Simulation summary

RhPdZn2 (Fm-3m), pH: 0, face: (1 1 0)
functional: RPBE
potential at which H adsorbs in RPBE: 0.11 V
electrosorption valency of H in RPBE: 1